Calculated properties

formula; case; functional; remark; minimum segregation energy over all sites, relative to the most stable bulk Mo site (negative if bound) [eV]
Si in the Σ11 (113) symmetric grain boundary with a [1-10] tilt axis in bcc Mo; 1.01 at/nm² of solute; DFT-PBEsol; the same calculation in r2SCAN missed its lab check; -1.25